SCAN gives AgCo2Ge in Fm-3m (on the lattice of LiCo2Ge) a N(E) within ~0.2 eV of EF of 0.800 states/eV per atom, a mean Fermi velocity ⟨vF⟩ of 4.004 10⁵ m/s, a spin polarization P close to the Fermi level of -49.96 % and a largest atomic spin magnetic moment of 0.873 μ_B. GFN1-xTB (tight binding) gives wurtzite GeC (1.5 GPa) a harmonic average of the effective mass of holes over crystal directions of 0.589 m_e.